Calculated properties

1. Ba3UZrS6 (space group R-3c): r2SCAN+rVV10 average partial charge on barium by Bader partitioning 1.47 e, average partial charge on uranium by Bader partitioning 1.78 e, average partial charge on zirconium by Bader partitioning 1.92 e, average partial charge on sulfur by Bader partitioning -1.35 e